Task: estimate the LAK on r2SCAN geometries result for a Zn atom (bonded to 4 O; 3.54 Å from the defect) at an O vacancy (charge 0; the missing O was bonded to 1 In and 2 Ga; nearest metals Ga at 1.5 Å, In at 1.9 Å, Ga at 2.7 Å, Zn at 3.2 Å and Zn at 3.3 Å) in underdense amorphous InGaZnO<sub>4</sub> of density 4.75 g/cm³ (remark: such values missed their lab check; a learned potential made the glass).
Answer: ⁶⁷Zn quadrupolar coupling constant C_Q 46.9 MHz